Simulation summary

compound, symmetry, theory, result
orthorhombic La₂MnSi₂H₂, Cmcm, r2SCAN, formation energy -0.75 eV per atom
triclinic Na₅Fe₄O₈, P1, r2SCAN, magnetic moment 0.06 μB per atom